{"formula": "lanthanum vanadite (LaVO3)", "sg": "Imma", "case": "lattice fixed to that of YVO3", "xc": "PBEsol", "net magnetic moment [μB/atom]": 0.36}
{"formula": "magnesium germanium nitride (MgGeN2)", "sg": "R3m", "case": "(0001) plane strained biaxially by -1%", "xc": "PBE", "remark": "without LO-TO splitting", "highest zone-center phonon frequency [cm-1]": 808}